First-principles data

MgZr5Sb2 (No. 115) by r2SCAN+rVV10 → mass per unit volume 6.88 g cm⁻³, formation energy ΔEcp relative to the most competing phases 145 meV per atom, E_coh 5.10 eV per atom, N(EF) 0.71 per eV per atom
CaSnN2 (No. 141) by r2SCAN+rVV10 → mass per unit volume 5.87 g cm⁻³, formation energy ΔEcp relative to the most competing phases 102 meV per atom, E_coh 4.42 eV per atom
Ti2O3 (No. 71) by r2SCAN → mass per unit volume 4.53 g cm⁻³, formation energy ΔEcp relative to the most competing phases -20 meV per atom, N(EF) 0.39 per eV per atom [experiment: Ti2O3 (trigonal, R-3c): density = 4.6 g/cm³]
AlB2-type MgB2 (No. 191) by r2SCAN → mass per unit volume 2.66 g cm⁻³, formation energy ΔEcp relative to the most competing phases -29 meV per atom, E_coh 4.88 eV per atom, N(EF) 0.22 per eV per atom [experiment: density = 2.57 g/cm³, cohesive energy = 323.3 kcal/mol (derived from the formation enthalpy)]
LiY3ZnAs4 (No. 160) by r2SCAN+rVV10 → mass per unit volume 5.37 g cm⁻³, formation energy ΔEcp relative to the most competing phases 22 meV per atom, E_coh 4.58 eV per atom, N(EF) 0.04 per eV per atom
GaCrF6 (No. 149) by r2SCAN+U → mass per unit volume 4.48 g cm⁻³
NaSr2Nb5O10 (No. 26) by r2SCAN → mass per unit volume 5.88 g cm⁻³, formation energy ΔEcp relative to the most competing phases 20 meV per atom, E_coh 6.40 eV per atom
ScZrN2 (No. 141) by r2SCAN → mass per unit volume 5.83 g cm⁻³, formation energy ΔEcp relative to the most competing phases -5 meV per atom, E_coh 6.93 eV per atom, N(EF) 0.24 per eV per atom
MoIrGa (No. 216) by r2SCAN+rVV10 → mass per unit volume 11.69 g cm⁻³, formation energy ΔEcp relative to the most competing phases 103 meV per atom, E_coh 5.83 eV per atom, N(EF) 0.069 per eV per atom
LiAlW2Si3N8 (No. 11) by r2SCAN → mass per unit volume 6.58 g cm⁻³, formation energy ΔEcp relative to the most competing phases 36 meV per atom, E_coh 6.03 eV per atom
β-pyrochlore RbOs2O6 by PBEsol → mass per unit volume 7.23 g cm⁻³, N(EF) 0.29 per eV per atom
ordered Rb0.5Na0.5AlTe2 (No. 15) by r2SCAN+rVV10 → mass per unit volume 4.02 g cm⁻³, formation energy ΔEcp relative to the most competing phases 24 meV per atom, E_coh 3.30 eV per atom
Ba3Ga2Ge4 (P-62m) by r2SCAN → mass per unit volume 5.60 g cm⁻³, formation energy ΔEcp relative to the most competing phases 10 meV per atom, E_coh 3.67 eV per atom, N(EF) 0.30 per eV per atom
K4MgP14 (P1) by r2SCAN → mass per unit volume 1.92 g cm⁻³, formation energy ΔEcp relative to the most competing phases 36 meV per atom, E_coh 3.20 eV per atom
MgHf3N4 (No. 221) by r2SCAN → mass per unit volume 11.33 g cm⁻³, formation energy ΔEcp relative to the most competing phases -18 meV per atom, E_coh 6.82 eV per atom, N(EF) 0.14 per eV per atom
BaNd2MnSeS4 (No. 140) by r2SCAN → mass per unit volume 5.17 g cm⁻³, formation energy ΔEcp relative to the most competing phases 14 meV per atom
KBaSnNb3O9 (P3m1) by r2SCAN → mass per unit volume 5.93 g cm⁻³, formation energy ΔEcp relative to the most competing phases 125 meV per atom, E_coh 6.07 eV per atom, N(EF) 0.23 per eV per atom
BaAg2Te2 (Pnma) by r2SCAN+rVV10 → mass per unit volume 6.81 g cm⁻³, formation energy ΔEcp relative to the most competing phases -23 meV per atom, E_coh 3.63 eV per atom
Tl2CdGeTe4 (No. 121) by r2SCAN → mass per unit volume 6.96 g cm⁻³, formation energy ΔEcp relative to the most competing phases -6 meV per atom, E_coh 2.62 eV per atom
Sc4As2Se3 (No. 71) by r2SCAN → mass per unit volume 4.63 g cm⁻³, formation energy ΔEcp relative to the most competing phases 27 meV per atom, E_coh 5.04 eV per atom
Ba3Si4P6 (No. 11) by r2SCAN → mass per unit volume 3.72 g cm⁻³, formation energy ΔEcp relative to the most competing phases -1 meV per atom, E_coh 4.29 eV per atom
ordered Na0.2Li0.8F (No. 71) by r2SCAN → mass per unit volume 2.69 g cm⁻³, formation energy ΔEcp relative to the most competing phases 38 meV per atom, E_coh 4.26 eV per atom
AgCuHgSiTe4 (I-4) by r2SCAN → mass per unit volume 6.35 g cm⁻³, formation energy ΔEcp relative to the most competing phases -1 meV per atom, E_coh 2.77 eV per atom
YSbSe3 (No. 62) by r2SCAN → mass per unit volume 5.55 g cm⁻³, formation energy ΔEcp relative to the most competing phases 69 meV per atom, E_coh 4.02 eV per atom
Ni3GaTe2 (P63/mmc) by r2SCAN+rVV10 → mass per unit volume 7.68 g cm⁻³, formation energy ΔEcp relative to the most competing phases -10 meV per atom, E_coh 4.11 eV per atom, N(EF) 0.61 per eV per atom
WH2 (No. 186) by r2SCAN → mass per unit volume 14.75 g cm⁻³, formation energy ΔEcp relative to the most competing phases 284 meV per atom, E_coh 3.93 eV per atom, N(EF) 0.23 per eV per atom
Rb9In4As7 (P-1) by r2SCAN+rVV10 → mass per unit volume 4.23 g cm⁻³, formation energy ΔEcp relative to the most competing phases 23 meV per atom, E_coh 2.54 eV per atom
Rb6NaYZr2As6 (No. 72) by r2SCAN → mass per unit volume 3.64 g cm⁻³, formation energy ΔEcp relative to the most competing phases 19 meV per atom, E_coh 3.27 eV per atom
RbBa4Zr4N8F (No. 129) by r2SCAN → mass per unit volume 5.52 g cm⁻³, formation energy ΔEcp relative to the most competing phases 93 meV per atom, E_coh 5.53 eV per atom
Be6Si4CO12 (No. 217) by r2SCAN → mass per unit volume 3.01 g cm⁻³, formation energy ΔEcp relative to the most competing phases 71 meV per atom, E_coh 6.32 eV per atom
Sr3LaTi4N8 (No. 35) by r2SCAN → mass per unit volume 5.11 g cm⁻³, E_coh 5.76 eV per atom, N(EF) 0.247 per eV per atom
CsSiAsTe (P-43m) by r2SCAN → mass per unit volume 2.93 g cm⁻³, formation energy ΔEcp relative to the most competing phases 111 meV per atom, E_coh 3.16 eV per atom